DFT (r2SCAN) predicts that orthorhombic CdGeN2 (cadmium germanium nitride) in No. 33 has a hole effective mass in the heaviest direction of 3.78 m_0, a splitting between the top two valence bands at the VBM of 0.00 eV, a smallest energy separation to the next band among states near the valence band maximum of 0.00 eV and a magnitude of the exchange splitting of the valence band edge of 0.00 eV.